Calculated properties

(100)-oriented MnPt2Sc surface in I4/mmm, No. 139, slab thickness = 4.1 Å; PBEsol; electronic density of states near the Fermi level (within about 0.2 eV): 0.615 states/eV per atom; degree of spin polarisation around EF: -11.00 %; highest spin magnetic moment among all atomic sites: 4.077 μ_B
(110)-oriented Ag4Al surface in I4/m, No. 87, slab thickness = 13.5 Å; HISS; theoretical band gap: 0.00 eV
Cr3Si-type PtV3, antimony replacing platinum (Sb_Pt), 1 of 8 replaced; PBEsol; energy of substitution: 0.91 eV
(110)-oriented Cu2GeHgSe2Te2 surface in Fmm2, No. 42, slab thickness = 8.9 Å; PBEsol; VBM depth below vacuum: 4.77 eV
Co2Si2Zr in I4/mmm, No. 139; LDA; electronic density of states near the Fermi level (within about 0.4 eV): 0.554 states/eV per atom
lithium cuprate in C2/m, No. 12, nitrogen replacing oxygen (NO), 1 of 12 replaced; r²SCAN0; theoretical highest occupied to lowest unoccupied eigenvalue gap: 2.248 eV; M_tot per cell: 5 μ_B; highest spin magnetic moment among all atomic sites: 0.747 μ_B
Nb2MoVS8 in Pmm2, neutral S vacancy (next to 1 Mo and 2 Nb), 24-atom cell; PBEsol+DMFT; largest paramagnetic-state d-shell local moment at long times: 0.746 μ_B; largest instantaneous d-shell magnetic moment: 1.895 μ_B
Ti2Mo3Si4 in P21/c, Sb substituting for Si (next to 4 Mo, 1 Si and 4 Ti), 1 in 16; LDA; electronic density of states near the Fermi level (within about 0.4 eV): 0.739 states/eV per atom